- (NH4)2NaCrF6 (Fm-3m): r²SCAN volumetric mass density 2.46 g/cc, energy relative to competing phases -1 meV per atom, cohesive energy (E_coh) 3.79 eV per atom